DFT results

Formula, Case, Method, Calculated band gap E_g [eV], experiment
sphalerite-type CdTe, under biaxial strain of +2% in the (111) plane, LC-ωPBE, 5.81, "unstrained CdTe (sphalerite, F-43m): band gap 1.5 eV (at Γ)"